Simulation summary

The (Al<sub>Y</sub> + Ca<sub>Y</sub>) complex in cubic yttrium sesquioxide (Ia-3, cubic) (charge 0, spin 1/2, on the Y site with 6 O at a mean 2.28 Å and the Y site with 6 O at a mean 2.28 Å, about C1 symmetry, nucleus: Ca with 6 O at 2.33 to 2.55 Å, part of the defect, 2.37 Å from the atom with the most spin) was studied in DFT-HSE06 (remark: a lower, rearranged state exists), where its quadrupole coupling eQVzz/h of ⁴³Ca equals -4.28 MHz, its field-gradient asymmetry η equals 0.36, its net spin on the atom (in its Voronoi cell) equals -0.004 electrons, its net s spin on the atom (in its PAW sphere) equals -0.001 electrons and its net d spin on the atom (in its PAW sphere) equals -0.002 electrons.
The (Ca<sub>Al</sub> + V<sub>O</sub>) complex in sapphire (aluminum(III) oxide) (charge 0, spin 1/2, about C1 symmetry, nucleus: Ca with 5 O at 2.09 to 2.44 Å, part of the defect, 3.03 Å from the atom with the most spin) was studied in DD-PBE0 on HSE06 geometries, where its quadrupole coupling eQVzz/h of ⁴³Ca equals -4.61 MHz and its net spin on the atom (in its Voronoi cell) equals 0.185 electrons.
Ca<sub>Ga</sub> in GaN (gallium mononitride) (charge 0, spin 1/2, about Cs symmetry, nucleus: Ca with 4 N at 2.20 to 2.26 Å, part of the defect, 2.26 Å from the atom with the most spin) was studied in r2SCAN on HSE06 geometries, where its quadrupole coupling eQVzz/h of ⁴³Ca equals -2.86 MHz and its net spin on the atom (in its Voronoi cell) equals 0.037 electrons.
The (Ca<sub>Al</sub> + Ga<sub>Al</sub>) complex in AlN (aluminium nitride) (charge +1, spin 1, about C1 symmetry, nucleus: Ca with 5 N at 2.16 to 2.86 Å, part of the defect, 2.22 Å from the atom with the most spin) was studied in DFT-HSE06 (remark: the sign means little, as η is near 1), where its quadrupole coupling eQVzz/h of ⁴³Ca equals -3.86 MHz and its field-gradient asymmetry η equals 0.94.
Within PBEsol on HSE06 geometries, the (Ca<sub>Zr</sub> + V<sub>O</sub>) complex in monoclinic zirconium(IV) oxide (P2<sub>1</sub>/c, monoclinic) (charge +1, spin 1/2, on the O site with 3 Zr at a mean 2.09 Å, about C1 symmetry, nucleus: Ca with 6 O at 2.21 to 2.33 Å, part of the defect, 2.27 Å from the atom with the most spin) (remark: this charge is never the stable one) is found to have a quadrupole coupling eQVzz/h of ⁴³Ca of -5.79 MHz and a net spin on the atom (in its Voronoi cell) of 0.000 electrons.